Simulation summary

formula & case & theory & remark & intrinsic activation energy (relative to the adsorbed reactant) [eV] & ETS relative to the separated reactants [eV] & reverse barrier height referenced to an intermediate [eV] & overall barrier (largest rise from any state to a later one) [eV] \\
\hline
low-cristobalite SiO2(101) with 4.9 F per nm² & etch step (*O)2SiF2 + H(g) → (*O)SiHF2 + *O• (H• breaking the Si-O back bond, from the Si side; once the site has reacted with 1 HF), 1.63 nm² cell & HSE06-D3(BJ)//r2SCAN+rVV10 & this method missed its lab check on barriers; semilocal DFT tends to lower or remove radicals' barriers & 2.59 & 2.55 & 0.78 & 2.59 \\